{"compound": "inward diffusion of N at the Si-terminated C54-TiSi2(111) surface", "system": "axes a < b < c, 1.5 N atoms/nm², from its most stable site up to 2.15 Å deep to that 2.15 to 4.3 Å deep", "method": "BEEF-vdW on rescaled rev-vdW-DF2 geometries", "remark": "not checked against measurements; the clean surface is partly reconstructed; not the effective barrier, as the route passes a lower minimum that would trap the atom", "energy of the saddle point relative to the starting site (without zero-point energy) [eV]": 1.43}
{"compound": "outward sulfur transport at the (0001)-oriented ruthenium surface", "system": "θ = 1.7 S atoms nm⁻², segregation from the preferred site 2.15–4.3 Å deep to the preferred surface site", "method": "RPBE on rescaled rev-vdW-DF2 geometries", "remark": "not checked against measurements; metastable, as a structure with a displaced host atom lies lower; the saddle leads to a state with a displaced host atom; not the effective barrier, as the route passes a lower minimum that would trap the atom", "energy of the saddle point relative to the starting site (without zero-point energy) [eV]": 0.10}
{"compound": "N penetration into stepped Rh(211)", "system": "5.6 N/nm² adlayer (4/cell), weakest-bound atom, subsurface ≤ 2.15 Å deep → 2.15–4.3 Å deep, most stable site of each range, rest on the surface", "method": "rev-vdW-DF2", "remark": "not checked against measurements; not the effective barrier, as the route passes a lower minimum that would trap the atom", "energy of the saddle point relative to the starting site (without zero-point energy) [eV]": 1.97}
{"compound": "outward migration of atomic oxygen at the aluminum-terminated (100) surface of NiAl", "system": "most weakly bound atom of a 10.6 atoms/nm² O adlayer (7 per cell), the rest remaining adsorbed, from its most stable site at a depth of 2.15–4.3 Å to its most stable subsurface site within 2.15 Å of the surface", "method": "RPBE on rescaled rev-vdW-DF2 geometries", "remark": "not checked against measurements; the layer reconstructs the surface, and other reconstructions may be lower; a whole plane shifted sideways, so it may depend on the slab's size; metastable, as a structure with another adatom moved lies lower; the saddle leads to a state with a displaced host atom; not the effective barrier, as the route passes a lower minimum that would trap the atom", "energy of the saddle point relative to the starting site (without zero-point energy) [eV]": 0.04}
{"compound": "inward hopping of F atoms at the CoSi(100) surface with Co/Si termination", "system": "1.3 F/nm², most stable site at depth ≤ 2.15 Å → most stable site at 2.15–4.3 Å depth", "method": "BEEF-vdW on rescaled rev-vdW-DF2 geometries", "remark": "not checked against measurements; the saddle leads to a state with a displaced host atom; not the effective barrier, as the route passes a lower minimum that would trap the atom", "energy of the saddle point relative to the starting site (without zero-point energy) [eV]": 0.69}
{"compound": "F out-diffusion at the Si/Ti-terminated TiSi(210) surface", "system": "axes b < c < a, 1.0 F atoms/nm², from its most stable site 2.15 to 4.3 Å deep to that up to 2.15 Å deep", "method": "RPBE on rescaled rev-vdW-DF2 geometries", "remark": "not checked against measurements; the saddle leads to a state with a displaced host atom; not the effective barrier, as the route passes a lower minimum that would trap the atom", "energy of the saddle point relative to the starting site (without zero-point energy) [eV]": 0.57}
{"compound": "carbon ingress at the (100) face of tungsten", "system": "1.2 C/nm², most stable site at depth ≤ 2.15 Å → most stable site at 2.15–4.3 Å depth", "method": "rev-vdW-DF2", "remark": "not checked against measurements; not the effective barrier, as the route passes a lower minimum that would trap the atom", "energy of the saddle point relative to the starting site (without zero-point energy) [eV]": 2.64}
{"compound": "outward oxygen transport at the (100)-oriented iridium surface", "system": "1.7 O atoms/nm², from the lowest-energy site at a depth of 2.15–4.3 Å to the lowest-energy site within 2.15 Å below the surface", "method": "r2SCAN+rVV10 on rescaled rev-vdW-DF2 geometries", "remark": "not checked against measurements; the real surface reconstructs, unlike this one; the saddle leads to a state with a displaced host atom; not the effective barrier, as the route passes a lower minimum that would trap the atom", "energy of the saddle point relative to the starting site (without zero-point energy) [eV]": 1.01}
{"compound": "F migration (inward) at ZrSi₂(021) (Si termination)", "system": "axes c < a < b, the most weakly bound atom of an adsorbed layer of 4.9 F atoms/nm² (3 per cell), with the others left on the surface, from its most stable site up to 2.58 Å deep to that 2.58 to 5.16 Å deep", "method": "r2SCAN+rVV10 on rescaled rev-vdW-DF2 geometries", "remark": "not checked against measurements; metastable, as a structure with another adatom moved lies lower; the saddle leads to a state with another adatom moved; not the effective barrier, as the route passes a lower minimum that would trap the atom", "energy of the saddle point relative to the starting site (without zero-point energy) [eV]": 0.56}
{"compound": "outward migration of atomic fluorine at the scandium-terminated (010) surface of ScSi", "system": "axes c < a < b, the most weakly bound atom of an adsorbed layer of 10.3 F atoms/nm² (6 per cell), with the others left on the surface, from its most stable site up to 2.15 Å deep to that on the surface", "method": "rev-vdW-DF2", "remark": "not checked against measurements; metastable, as a structure with another adatom moved lies lower; the saddle leads to a state with another adatom moved; not the effective barrier, as the route passes a lower minimum that would trap the atom", "energy of the saddle point relative to the starting site (without zero-point energy) [eV]": 0.11}
{"compound": "outward diffusion of P at the Ni/Si-terminated NiSi(111) surface", "system": "axes b < a < c, 1.3 P atoms/nm², from its most stable site 2.15 to 4.3 Å deep to that up to 2.15 Å deep", "method": "rev-vdW-DF2", "remark": "not checked against measurements; metastable, as a structure with a displaced host atom lies over 1 eV lower; the saddle leads to a state with a displaced host atom; not the effective barrier, as the route passes a lower minimum that would trap the atom", "energy of the saddle point relative to the starting site (without zero-point energy) [eV]": 0.00}
{"compound": "outward diffusion of F at the Si-terminated hexagonal MoSi2(10-11) surface", "system": "the most weakly bound atom of an adsorbed layer of 5.6 F atoms/nm² (4 per cell), with the others left on the surface, from its most stable site up to 2.15 Å deep to that on the surface", "method": "RPBE on rescaled rev-vdW-DF2 geometries", "remark": "not checked against measurements; metastable, as a structure with a displaced host atom lies lower; the saddle leads to a state with another adatom moved; not the effective barrier, as the route passes a lower minimum that would trap the atom", "energy of the saddle point relative to the starting site (without zero-point energy) [eV]": 0.18}
{"compound": "diffusion of subsurface O toward the Al-terminated θ-CuAl₂(001) surface", "system": "most weakly bound atom of a 5.5 atoms/nm² O adlayer (4 per cell), the rest remaining adsorbed, from its most stable site at a depth of 2.15–5 Å to its most stable subsurface site within 2.15 Å of the surface", "method": "r2SCAN+rVV10 on rescaled rev-vdW-DF2 geometries", "remark": "not checked against measurements; not the effective barrier, as the route passes a lower minimum that would trap the atom", "energy of the saddle point relative to the starting site (without zero-point energy) [eV]": 1.40}
{"compound": "outward migration of atomic oxygen at the silicon-terminated (110) surface of Mo₃Si", "system": "most weakly bound atom of a 10.3 atoms/nm² O adlayer (7 per cell), the rest remaining adsorbed, from its most stable site at a depth of 2.15–4.3 Å to its most stable subsurface site within 2.15 Å of the surface", "method": "RPBE on rescaled rev-vdW-DF2 geometries", "remark": "not checked against measurements; not the effective barrier, as the route passes a lower minimum that would trap the atom", "energy of the saddle point relative to the starting site (without zero-point energy) [eV]": 0.34}
{"compound": "bulkward diffusion of B at Ni(100) (ferromagnetic)", "system": "1.8 B/nm², most stable site at depth ≤ 2.15 Å → most stable site at 2.15–4.3 Å depth", "method": "RPBE on rescaled rev-vdW-DF2 geometries", "remark": "not checked against measurements; a host atom moved far off its site; a whole plane shifted sideways, so it may depend on the slab's size; the saddle leads to a state with a displaced host atom; not the effective barrier, as the route passes a lower minimum that would trap the atom", "energy of the saddle point relative to the starting site (without zero-point energy) [eV]": 1.39}
{"compound": "outward Cl diffusion at the Si-terminated (112) surface of tetragonal WSi₂", "system": "θ = 1.2 Cl atoms nm⁻², segregation from the preferred site 2.15–4.3 Å deep to the preferred surface site", "method": "r2SCAN+rVV10 on rescaled rev-vdW-DF2 geometries", "remark": "not checked against measurements; metastable, as a structure with a displaced host atom lies lower; the saddle leads to a state with a displaced host atom; not the effective barrier, as the route passes a lower minimum that would trap the atom", "energy of the saddle point relative to the starting site (without zero-point energy) [eV]": 0.32}
{"compound": "fluorine ingress at the (111) face of copper", "system": "5.9 F/nm² adlayer (3/cell), weakest-bound atom, subsurface ≤ 2.15 Å deep → 2.15–4.3 Å deep, most stable site of each range, rest on the surface", "method": "r2SCAN+rVV10 on rescaled rev-vdW-DF2 geometries", "remark": "not checked against measurements; a host atom moved far off its site; metastable, as a structure with another adatom moved lies lower; the saddle leads to a state with a displaced host atom; not the effective barrier, as the route passes a lower minimum that would trap the atom", "energy of the saddle point relative to the starting site (without zero-point energy) [eV]": 0.61}
{"compound": "outward diffusion of H at the N-terminated ε-TaN(10-11) surface", "system": "1.2 H atoms/nm², from its most stable site 2.15 to 4.3 Å deep to that up to 2.15 Å deep", "method": "BEEF-vdW on rescaled rev-vdW-DF2 geometries", "remark": "not checked against measurements; the saddle leads to a state with a displaced host atom; not the effective barrier, as the route passes a lower minimum that would trap the atom", "energy of the saddle point relative to the starting site (without zero-point energy) [eV]": 0.98}
{"compound": "outward diffusion of P at the Al-terminated Al3Ti(110) surface", "system": "1.4 P atoms/nm², from its most stable site up to 2.15 Å deep to that on the surface", "method": "RPBE on rescaled rev-vdW-DF2 geometries", "remark": "not checked against measurements; a host atom moved far off its site; metastable, as a structure with a displaced host atom lies over 1 eV lower; the saddle leads to a state with a displaced host atom; not the effective barrier, as the route passes a lower minimum that would trap the atom", "energy of the saddle point relative to the starting site (without zero-point energy) [eV]": 0.20}